{"compound": "Ta2Sn", "space_group": "I4/mmm", "method": "r2SCAN", "calculated Eg [eV]": 0.00}
{"compound": "Cd3HgS4 (cadmium mercury sulfide)", "space_group": "R3m, no. 160", "method": "r2SCAN", "average volume per atom [Å³/atom]": 25.6}
{"compound": "FePt4AgGa2", "space_group": "P4/mmm", "method": "LDA", "remark": "not the ground state", "density of states within about 0.2 eV of the Fermi energy [states/eV per atom]": 0.789, "spin polarisation in the vicinity of the Fermi level [%]": -67.74, "highest spin magnetic moment among all atomic sites [Bohr magnetons]": 2.791, "MCA energy (positive for easy-axis anisotropy) [meV atom⁻¹]": -0.455, "uniaxial magnetocrystalline anisotropy constant Ku (positive for easy axis) [MJ/m³]": -5.003, "atomic orbital magnetic moment (most magnetic element) [Bohr magnetons]": 0.121}
{"compound": "LiSb3O4Br2", "space_group": "Amm2", "system": "+2% biaxial strain in the (100) plane, other dimensions held", "method": "MS1", "calculated minimum direct band gap [eV]": 2.626}